Calculated properties

- Pt5Pd4Mn4 (space group I4/m): DFT (r2SCAN) V/N 15 Å³/atom
- Er2NdLi3Se6 (space group C2/m): DFT (r2SCAN) V/N 23 Å³/atom
- IrTe5 (space group C2/m): r²SCAN+rVV10 V/N 28 Å³/atom
- Pb2SbI (space group R-3m): r²SCAN+rVV10 V/N 36 Å³/atom
- ZrCu2Sb2O4Se2 (space group I4/mmm): DFT (r2SCAN) V/N 15 Å³/atom
- C16H14OS (space group Pc): r²SCAN+rVV10 V/N 10 Å³/atom
- HfP2S6 (space group P42/m): DFT (r2SCAN) V/N 24 Å³/atom
- InMn2Cs3Br9 (space group P-3m1): r²SCAN+U+rVV10 V/N 33 Å³/atom
- Mn2Se3S (space group P-3m1): r²SCAN+rVV10 V/N 20 Å³/atom
- La2WC3 (space group Cmce): DFT (r2SCAN) V/N 18 Å³/atom
- GaIr4Ta3 (space group Pmmm): DFT (r2SCAN) V/N 15 Å³/atom
- Cs2OHBr (space group P21/m): r²SCAN+rVV10 V/N 30 Å³/atom
- TlNa3K2Br6 (space group C2/m): r²SCAN+rVV10 V/N 30 Å³/atom
- Pb2TlCsCl6 (space group Amm2): r²SCAN+rVV10 V/N 34 Å³/atom
- UHg3Se2F6 (space group C2/m): r²SCAN+rVV10 V/N 20 Å³/atom
- Ga2IrSc (space group Cmcm): DFT (r2SCAN) V/N 17 Å³/atom
- ZnTiSn(PO4)3 (space group R3c): r²SCAN+U V/N 13 Å³/atom
- Sr2CuO2F2 (space group I4/mmm): DFT (r2SCAN) V/N 14 Å³/atom
- ULi2GeTe4 (space group P2/m): r²SCAN+rVV10 V/N 28 Å³/atom
- ordered LiHf0.5Zr0.5ON (space group P4/mmm): DFT (r2SCAN) V/N 10 Å³/atom
- VNb2CeO8 (space group Cmmm): r²SCAN+U V/N 13 Å³/atom
- Br3Cl (space group P-1): r²SCAN+rVV10 V/N 32 Å³/atom
- IrYSi (space group P21/c): DFT (r2SCAN) V/N 19 Å³/atom
- TaTi2C2 (space group C2/c): DFT (r2SCAN) V/N 12 Å³/atom